{"formula": "PdB (palladium boride)", "sg": "#63", "xc": "r²SCAN", "ρ [g/cm3]": 9.345, "⟨d_NN⟩ [Å]": 2.012, "cell length a [Å]": 3.466, "cell length b [Å]": 7.684, "length of lattice vector c [Å]": 3.129, "average distance from the Pd site to its 7 nearest neighbors [Å]": 2.402}